When rock-salt europium selenide [Fm-3m] is calculated with r²SCAN0, the lattice constant a is 6.216 Å. Measurements on it find a = 6.192 Å (B1).
When rubidium metaborate (RbBO2) [R-3c] is calculated with r2SCAN, the cohesive energy is 5.57 eV per atom.
We ran B3LYP on lorándite AsS2Tl (remark: it relaxed far from the starting structure) and found that its calculated least direct gap is 2.99 eV. Experiment gives it a band gap of 1.8 eV (lorandite).
When dinickel silicide (Ni2Si) [Pnma] is calculated with vdW-DF-cx, the bulk modulus is 210 GPa. As measured, it has a bulk modulus of 147 GPa (Pbnm, third-order Birch-Murnaghan fit to 75 GPa, X-ray diffraction).